First-principles data

Compound & Case & Theory & Remark & Initial-state contribution to the substrate-referenced oxygen 1s binding-energy shift [eV] \\
\hline
α-cristobalite SiO2(101) with 4.9 single silanols per nm² & O atom (in C12H21O5Ti; bonded to O and C; one of 2 alike) of the adsorbed product of the step O-Ti(C5Me5)(OMe)2* + O3 → O-Ti(OMe)2(C5Me5O3)* (earlier: Ti(C5Me5)(OMe)3 binds at O-H and loses OMe as MeOH), coverage 0.61 per nm² & r2SCAN ΔSCF on r2SCAN+rVV10 geometries & its lab check passed, but had no case like this; the product may have lower forms & 1.58 \\
bare hexagonal La$_{2}$O$_{3}$(0001) surface & surface O atom (bonded to H and 3 La; donating an H bond to Cl; 0.4 Å above the adsorbate-free surface's top heavy atom) beside reacted HCl (split into Cl (on La) and H (on O)), at a coverage of 0.83/nm² & r2SCAN ΔSCF on r2SCAN+rVV10 geometries & its lab check passed, but had no case like this; the substrate's O line converged slowly; other products may be lower & 1.26 \\